When PdAuIn2 in P4/mmm is calculated with PET-OMat-S (machine-learned potential), the lowest optical phonon at the zone centre (negative if imaginary) is 46.01 cm⁻¹.

When AsSCl in P3m1 (on the lattice of SbSCl) is calculated with PET-MAD-S 1.6+D3(BJ) (machine-learned potential), the lowest optical phonon at the zone centre (negative if imaginary) is -70.84 cm⁻¹.

We ran HSE on lithium niobite (LiNbO2) (+1% biaxial strain in the (10-10) plane) and found that its lowest optical phonon at the zone centre (negative if imaginary) is 62.78 cm⁻¹.

When CuCdScS3 in Cm is calculated with r²SCAN, the lowest optical phonon at the zone centre (negative if imaginary) is 58.44 cm⁻¹.

We ran PET-OMat-S (machine-learned potential) on Nb3Pt2 in I4/mmm and found that its lowest optical phonon at the zone centre (negative if imaginary) is 69.43 cm⁻¹.

When Mg4NbO5 in I4/m is calculated with GGA-PBEsol, the lowest optical phonon at the zone centre (negative if imaginary) is 188.6 cm⁻¹.

We ran rVV10 on Pb2In2STe4 in R3m (on the lattice of Pb2Bi2STe4) and found that its lowest optical phonon at the zone centre (negative if imaginary) is -31.42 cm⁻¹.

We ran GGA-PBEsol on La2CdAl7 in P4mm and found that its lowest optical phonon at the zone centre (negative if imaginary) is 43.15 cm⁻¹, its resistivity from phonons at 300 K (in the basal plane) is 35.45 μΩ cm, its resistivity from phonons at 300 K (along c) is 34.64 μΩ cm, its electron-phonon coupling constant λ is 0.519 and its electrons' mean free path at 300 K is 4.822 nm.